Simulation summary

* LaNiSn2 intermetallic (space group Cmcm), structure optimized with r2SCAN, axes chosen so that b > c > a: LAK + Boltzmann transport with a constant mean free path (remark: the same calculation in r2SCAN missed its lab check) apparent carrier density 1/(e·abs(⟨R_H⟩)) at 295 K 2.00 ×10²² cm⁻³, Hall mobility at 295 K divided by the mean free path in nm 1.73 cm²/Vs
* LaZn2Al2 intermetallic (space group I4/mmm), r2SCAN lattice parameters and atomic positions: r2SCAN + spin-orbit coupling + Boltzmann transport with a constant mean free path (remark: the same calculation in r2SCAN missed its lab check) apparent carrier density 1/(e·abs(⟨R_H⟩)) at 295 K 1.15 ×10²² cm⁻³, Hall mobility at 295 K divided by the mean free path in nm 3.15 cm²/Vs
* Ni3Te2 (space group P21/m), r2SCAN structure, axes b < a < c: PBEsol + Boltzmann transport with a constant mean free path (remark: the same calculation in r2SCAN missed its lab check) apparent carrier density 1/(e·abs(⟨R_H⟩)) at 295 K 8.68 ×10²² cm⁻³, Hall mobility at 295 K divided by the mean free path in nm 0.459 cm²/Vs
* MgGa2 (space group P63/mmc), r2SCAN structure: r2SCAN + spin-orbit coupling + Boltzmann transport with a constant mean free path (remark: the same calculation in r2SCAN missed its lab check) apparent carrier density 1/(e·abs(⟨R_H⟩)) at 295 K 1.34 ×10²² cm⁻³, Hall mobility at 295 K divided by the mean free path in nm 2.69 cm²/Vs
* strontium rhodium boride (Sr2Rh5B4) (space group Fmmm), structure optimized with r2SCAN, axes chosen so that c > b > a: LAK + Boltzmann transport with a constant mean free path (remark: the same calculation in r2SCAN missed its lab check) apparent carrier density 1/(e·abs(⟨R_H⟩)) at 295 K 1.30 ×10²² cm⁻³, Hall mobility at 295 K divided by the mean free path in nm 2.44 cm²/Vs
* Zr5GeSb3 (space group P63/mcm), r2SCAN lattice parameters and atomic positions: PBEsol + Boltzmann transport with a constant mean free path (remark: the same calculation in r2SCAN missed its lab check) apparent carrier density 1/(e·abs(⟨R_H⟩)) at 295 K 0.454 ×10²² cm⁻³, Hall mobility at 295 K divided by the mean free path in nm 5.21 cm²/Vs
* platinum cadmium phosphide (Pt5CdP) (space group P4/mmm), r2SCAN lattice parameters and atomic positions: r2SCAN + Boltzmann transport with a constant mean free path (remark: this method missed its lab check) apparent carrier density 1/(e·abs(⟨R_H⟩)) at 295 K 1.47 ×10²² cm⁻³, Hall mobility at 295 K divided by the mean free path in nm 2.74 cm²/Vs
* FeB-type HfSi (space group Pnma), r2SCAN structure, axes b < c < a: r2SCAN + Boltzmann transport with a constant mean free path (remark: this method missed its lab check) apparent carrier density 1/(e·abs(⟨R_H⟩)) at 295 K 0.594 ×10²² cm⁻³, Hall mobility at 295 K divided by the mean free path in nm 3.32 cm²/Vs
* titanium rhenium silicide (TiReSi) (space group P-62m), r2SCAN lattice parameters and atomic positions: LAK + Boltzmann transport with a constant mean free path (remark: the same calculation in r2SCAN missed its lab check; so anisotropic that a polycrystal's value can lie far from the mean) apparent carrier density 1/(e·abs(⟨R_H⟩)) at 295 K 0.385 ×10²² cm⁻³, Hall mobility at 295 K divided by the mean free path in nm 4.51 cm²/Vs
* eta-AuSn4 (space group Ccce), r2SCAN structure, axes c < a < b: r2SCAN + Boltzmann transport with a constant mean free path (remark: this method missed its lab check; the bands' parts of the mean Hall coefficient nearly cancel, so unequal scattering could change even its sign) apparent carrier density 1/(e·abs(⟨R_H⟩)) at 295 K 19.6 ×10²² cm⁻³, Hall mobility at 295 K divided by the mean free path in nm 0.222 cm²/Vs
* YMgCu4 intermetallic (space group F-43m), r2SCAN lattice parameters and atomic positions: r2SCAN + spin-orbit coupling + Boltzmann transport with a constant mean free path (remark: the same calculation in r2SCAN missed its lab check) apparent carrier density 1/(e·abs(⟨R_H⟩)) at 295 K 8.01 ×10²² cm⁻³, Hall mobility at 295 K divided by the mean free path in nm 0.591 cm²/Vs
* Os4Al13 intermetallic (space group C2/m), r2SCAN-relaxed structure, b < c < a: LAK + Boltzmann transport with a constant mean free path (remark: the same calculation in r2SCAN missed its lab check; so anisotropic that a polycrystal's value can lie far from the mean) apparent carrier density 1/(e·abs(⟨R_H⟩)) at 295 K 0.753 ×10²² cm⁻³, Hall mobility at 295 K divided by the mean free path in nm 3.32 cm²/Vs
* Mg2Au (space group Pnma), r2SCAN structure, axes b < a < c: LAK + Boltzmann transport with a constant mean free path (remark: the same calculation in r2SCAN missed its lab check) apparent carrier density 1/(e·abs(⟨R_H⟩)) at 295 K 16.7 ×10²² cm⁻³, Hall mobility at 295 K divided by the mean free path in nm 0.347 cm²/Vs
* Au, r2SCAN lattice parameters and atomic positions: r2SCAN + Boltzmann transport with a constant mean free path (remark: this method missed its lab check) apparent carrier density 1/(e·abs(⟨R_H⟩)) at 295 K 8.93 ×10²² cm⁻³, Hall mobility at 295 K divided by the mean free path in nm 0.820 cm²/Vs
* Zr2CS MAX phase (space group P63/mmc), r2SCAN structure: PBEsol + Boltzmann transport with a constant mean free path (remark: the same calculation in r2SCAN missed its lab check; so anisotropic that a polycrystal's value can lie far from the mean) apparent carrier density 1/(e·abs(⟨R_H⟩)) at 295 K 0.330 ×10²² cm⁻³, Hall mobility at 295 K divided by the mean free path in nm 6.37 cm²/Vs
* zirconium copper silicide (Zr3Cu4Si6) (space group I4/mmm), r2SCAN lattice parameters and atomic positions: r2SCAN + spin-orbit coupling + Boltzmann transport with a constant mean free path (remark: the same calculation in r2SCAN missed its lab check; so anisotropic that a polycrystal's value can lie far from the mean) apparent carrier density 1/(e·abs(⟨R_H⟩)) at 295 K 1.95 ×10²² cm⁻³, Hall mobility at 295 K divided by the mean free path in nm 1.32 cm²/Vs
* lanthanum aluminum carbide (La3AlC) (space group Pm-3m), r2SCAN lattice parameters and atomic positions: PBEsol + Boltzmann transport with a constant mean free path (remark: the same calculation in r2SCAN missed its lab check) apparent carrier density 1/(e·abs(⟨R_H⟩)) at 295 K 5.45 ×10²² cm⁻³, Hall mobility at 295 K divided by the mean free path in nm 0.504 cm²/Vs
* lithium calcium tantalum oxide (Li2Ca2Ta3O10) (space group I4/mmm), r2SCAN lattice parameters and atomic positions: r2SCAN + Boltzmann transport with a constant mean free path (remark: this method missed its lab check; so anisotropic that a polycrystal's value can lie far from the mean; numerically unsure, as it hardly conducts in one direction) apparent carrier density 1/(e·abs(⟨R_H⟩)) at 295 K 0.226 ×10²² cm⁻³
* TaNi2TeSe (space group Pnma), r2SCAN structure, axes b < a < c: LAK + Boltzmann transport with a constant mean free path (remark: the same calculation in r2SCAN missed its lab check; without dispersion, so weakly bound layers or chains may lie too far apart; so anisotropic that a polycrystal's value can lie far from the mean; numerically unsure, as it hardly conducts in one direction) apparent carrier density 1/(e·abs(⟨R_H⟩)) at 295 K 1.68 ×10²² cm⁻³
* Li5Tl2 intermetallic (space group R-3m), r2SCAN lattice parameters and atomic positions: r2SCAN + Boltzmann transport with a constant mean free path (remark: this method missed its lab check) apparent carrier density 1/(e·abs(⟨R_H⟩)) at 295 K 5.87 ×10²² cm⁻³, Hall mobility at 295 K divided by the mean free path in nm 0.837 cm²/Vs
* LuCoGe2 (space group Cmcm), r2SCAN structure, axes a < c < b: HSE06 + Boltzmann transport with a constant mean free path (remark: the same calculation in r2SCAN missed its lab check; so anisotropic that a polycrystal's value can lie far from the mean) apparent carrier density 1/(e·abs(⟨R_H⟩)) at 295 K 4.45 ×10²² cm⁻³, Hall mobility at 295 K divided by the mean free path in nm 1.05 cm²/Vs
* Li3Pb (space group Fm-3m), r2SCAN structure: PBEsol + Boltzmann transport with a constant mean free path (remark: the same calculation in r2SCAN missed its lab check) apparent carrier density 1/(e·abs(⟨R_H⟩)) at 295 K 2.55 ×10²² cm⁻³, Hall mobility at 295 K divided by the mean free path in nm 1.91 cm²/Vs
* ScRuP (space group P-62m), r2SCAN structure: PBEsol + Boltzmann transport with a constant mean free path (remark: the same calculation in r2SCAN missed its lab check; so anisotropic that a polycrystal's value can lie far from the mean) apparent carrier density 1/(e·abs(⟨R_H⟩)) at 295 K 0.413 ×10²² cm⁻³
* LaZn4 intermetallic (space group Cmcm), geometry optimized at the r²SCAN level, axis convention c < a < b: PBEsol + Boltzmann transport with a constant mean free path (remark: the same calculation in r2SCAN missed its lab check) apparent carrier density 1/(e·abs(⟨R_H⟩)) at 295 K 5.66 ×10²² cm⁻³, Hall mobility at 295 K divided by the mean free path in nm 0.676 cm²/Vs